Computed values

B3LYP-D4/C-PCM with no outer waters predicts that aqueous [PdI(H2O)3]⁺ (square planar, singlet) has a r(Pd–I) of 2.610 Å, a shortest Pd–Ow bond distance of 2.048 Å and a maximum Pd–O(water) bond length of 2.144 Å.